DFT results

With TASK, we obtain for interstitially incorporated H close to where the SiO2 film meets the Si(001) substrate in model 2 (7.0 Å into the Si from interface 2, bonded to 2 Si at charge +1, bonded to 1 Si at charge -1) (remark: one site in one model; shallow levels aren't counted; its depth differs with its charge) an equilibrium charge state at EF = E_VBM of Si of 1 e and a q(EF = EC), Si of -1 e.
Calculations on a Si vacancy near the interface of HfO2/SiO2 on Si (001) (3.0 Å into the Si from interface 1, the upper (001) face of Si against SiO2, at a site bonded to 4 Si) with HISS (remark: one site in one model; shallow levels aren't counted; a nearby site is lower; a lower state of another sort isn't counted) yield an equilibrium charge state at EF = E_VBM of Si of 1 e and a q(EF = EC), Si of -1 e.
With TASK, we obtain for a silicon monovacancy near the interface of Si2N2O with the (001) face of silicon (3.5 Å into the Si from interface 1) (remark: one site in one model; shallow levels aren't counted; a nearby site is lower; a lower state of another sort isn't counted; a broken-symmetry spin state) an equilibrium charge state at EF = E_VBM of Si of 0.00 e and a q(EF = EC), Si of -2 e.